formula, symmetry, case, theory, remark, result
CaS3, P-421m, -, CAM-B3LYP, -, V/N 21 Å³ per atom
SrGaB2O6, R-3, -0.5% biaxial strain in the (0001) plane, r²SCAN, -, lattice constant a 4.832 Å; c lattice constant 16.75 Å; crystal density 4.044 g/cm³; mean nearest-neighbour distance 1.543 Å; smallest first-neighbour distance of gallium 1.971 Å; longest Ga bond length in the first coordination shell 1.971 Å
LuAlB2O6, R-3, -, OFR2, -, calculated band gap 5.8 eV
AlGaO3, P2_1/m, -, MACE-MPA-0 (machine-learned potential), -, enthalpy of formation -2.5 eV atom⁻¹
Cd2AlPN4, Pmn21, -, PET-OMat-S (machine-learned potential), -, V/N 12 Å³ per atom
ReFe2Ni, P4/mmm, at 2.5 GPa, r²SCAN, -, lowest q = 0 optical phonon frequency ν_opt (minus sign if imaginary) 163.7 cm⁻¹
HfScN2, P4/mmm, -, PBEsol, -, phonon-limited basal-plane resistivity at 300 K 9.180 micro-ohm cm; c-axis resistivity due to electron-phonon scattering at 300 K 8.865 micro-ohm cm; e-ph coupling constant 0.381; electron mean free path λ (300 K) 11.96 nm
Cs2SeI4, I4/mmm, -, LAK, -, calculated band gap 1.8 eV
FeAs2O, Pmc21, "-3.6% uniaxial strain along [100], other dimensions held", HSE06+D3(BJ), -, calculated band gap 1.7 eV
Au2CuV, I-4m2, -, MACE-MPA-0 (machine-learned potential), not the ground state, arithmetic mean of the Voigt and Reuss shear moduli 41.41 GPa; VRH Young's modulus 112.5 GPa; C11 160.5 GPa; C12 120.8 GPa; C13 115.6 GPa; C33 171.8 GPa
Sn2LaKO6, C2/m, -, HSE06, -, lowest q = 0 optical phonon frequency ν_opt (minus sign if imaginary) 15.06 cm⁻¹
W2TaVC2, Cm, -, PBEsol, -, "⟨d_NN⟩ (W site, 3-fold coordination) 2.108 Å"